First-principles data

the gas-phase dissociative ionization e⁻ + CMe4 → CH2tBu⁺ (rearranged) + H + 2 e⁻, parent molecule: neopentane by PBE0-D3(BJ)//ωB97X-D3(BJ) -> thermochemical threshold at 0 K 10.61 eV
amorphous In-Ga-Zn oxide (In:Ga:Zn = 3:1:2), Zn atom (bonded to 4 O at 1.92 to 2.14 Å), defect-free, quenched sample 5 by r²SCAN (remark: such values missed their lab check; a learned potential made the glass) -> electric quadrupole interaction constant C_Q(⁶⁷Zn) 26.8 MHz, ηQ 0.42
the gas-phase ion-pair formation e⁻ + InClBr2 → InBr2⁺ + Cl⁻ + e⁻ by CCSD(T)//ωB97X-D3(BJ) (remark: not checked against measurements) -> thermochemical threshold at 0 K 7.93 eV
4H-SiC, carbon-site molybdenum, 4H structure, orientationally averaged, 1×10²⁰ neutral defects per cm³, molybdenum relaxed away from the hexagonal carbon site, resembling an interstitial-vacancy complex by r2SCAN + T-matrix and Boltzmann transport (remark: this method missed its lab check) -> κL (300 K, defect mass perturbation only) 173 W/mK, lattice thermal conductivity κL at 300 K including only the force-constant perturbation of the defect 212 W/mK
non-crystalline InGaZnO4, one H2 molecule, min.-energy site, 1 cell, d(center–nearest atom) = 2.04 Å in pristine glass, min. contact d(H···O) = 1.99 Å by rev-vdW-DF2 on r2SCAN+rVV10 geometries (remark: not checked against measurements; a learned potential made the glass; bonds of the glass change; for the intact gas, which may also react with the glass) -> binding energy of the dissolved species in the host (free gas as zero, negative if bound) 0.37 eV
the Σ15 (5-12)[11-2] symmetric tilt grain boundary in fcc Rh by r²SCAN -> largest interstitial void radius, measured to the nearest nucleus 2.28 Å
Ru(OH) + Cl⁻ channel of DEA to gaseous RuCl(OH) by r2SCAN-D4//ωB97X-D3(BJ) (remark: not checked against measurements) -> thermochemical threshold at 0 K 0.81 eV
α-cristobalite SiO2(101) surface with 2.4 OSi(CH3)3 and 2.4 OH groups per nm², Zr atom (bonded to 4 Cl, and to O of the surface) of intact adsorbed ZrCl4, surface coverage 0.61 nm⁻² by r2SCAN on r2SCAN+rVV10 geometries (remark: one of several forms of this termination) -> ground-state partial charge on Zr from Bader analysis 2.39 e, Q_Bader of Zr (final state, incl. core-hole charge) 2.32 e, increase in the adsorbate's Bader electron population with the core hole (an overestimate of the charge transfer) 0.21
P at the Cu Σ11 (113) symmetric tilt GB with [1-10] tilt axis (fcc), replacing Cu at the most open boundary site, coverage of one solute atom per 0.85 nm² by r²SCAN (remark: this method missed its lab check) -> segregation energy from substitutional solution in bulk copper (negative when the solute is bound) -0.06 eV
amorphous In2O3, In atom (with a share of the trapped electrons; neighbours O at 2.13, 2.19, 2.28 and 2.61 Å; nearest metal In at 3.04 Å; 1.51 Å from the defect) at an O vacancy (charge 0; the missing O was bonded to 3 In; nearest metals In at 1.5 Å, In at 1.8 Å, In at 3.0 Å, In at 3.6 Å and In at 3.7 Å) by r²SCAN (remark: such values missed their lab check, which had only other elements; a learned potential made the glass) -> ¹¹⁵In nuclear quadrupole coupling constant (C_Q) -233 MHz, ηQ 0.43
free-standing (110) slab of polar orthorhombic (Pca21) ZrO2 with 8 cation layers, polar axis ∥ c, double-sided H2O adsorption at 5 per 37 Å² per face by r2SCAN+rVV10 (remark: not checked against measurements) -> average metal–oxygen bond distance for surface O bonded to 3 cations 2.10 Å, average net atomic charge (Bader) of surface oxygen with 3 cation neighbors -1.32 e, avg. M–OH bond length (surface OH, bound to 1 cation) 2.13 Å, mean net Bader charge of OH attached to 1 cation at the surface -0.69 e, avg. M–OH bond length (surface OH, bound to 2 cations) 2.20 Å, average Bader charge per surface OH group with 2 cation neighbors -0.70 e
Mo((CH3)3CN)2 adsorbed on Mo(111) by RPBE//rev-vdW-DF2 (remark: the same calculation in rev-vdW-DF2 missed its lab check) -> ΔE_form (ref. Mo(s), CH4(g), NH3(g), H2(g)) 5.86 eV
atomic selenium (one atom) on freestanding 1L 1H-WS2 with one vacancy in the top S sublayer, where it lands from above by r2SCAN+rVV10 -> highest harmonic normal-mode frequency of the guest with all host atoms fixed 231 cm^-1, 2nd highest harmonic vibrational frequency of the guest (sheet fixed) 199 cm^-1, 3rd highest harmonic normal-mode frequency of the guest with all host atoms frozen 195 cm^-1
gas-phase reaction GaMe2(tBu) → GaHMe2 + Me2C=CH2 by transition-state theory on CCSD(T)//PBE0-D3(BJ) (remark: not checked against measurements) -> common logarithm of the unimolecular rate coefficient in the high-pressure limit (s⁻¹), 200 °C -4.8, common logarithm of the unimolecular rate coefficient in the high-pressure limit (s⁻¹), 300 °C -1.8, common logarithm of the unimolecular rate coefficient in the high-pressure limit (s⁻¹), 400 °C 0.3
amorphous ternary oxide containing indium and gallium in a mole ratio of 3 to 1, O atom (bonded to 2 In and 1 Ga; 3.13 Å from the defect) at interstitial H (charge -1; as H on metal; nearest metals In at 1.8 Å, In at 2.0 Å, Ga at 2.8 Å, In at 3.0 Å and Ga at 3.1 Å) by LAK on r2SCAN geometries (remark: such values missed their lab check; a learned potential made the glass; usually not the lowest form at this charge) -> oxygen-17 quadrupolar coupling C_Q 5.07 MHz
gas-phase reaction Zn(NEt2)2 → ZnH(NEt2) + EtN=CHMe by CCSD(T)//PBE0-D3(BJ) (remark: not checked against measurements) -> ΔH^‡(298 K), single step 175.4 kJ/mol